Calculated properties

According to r²SCAN, Ti substituting for Si at the (114)[1-10] symmetric tilt grain boundary in C11b MoSi2 (substituting for Si 3.0 Å from the boundary plane, one solute atom per 0.81 nm²) (remark: not checked against measurements) has a segregation energy from a substitutional site in bulk MoSi2 (negative if bound) of -0.26 eV.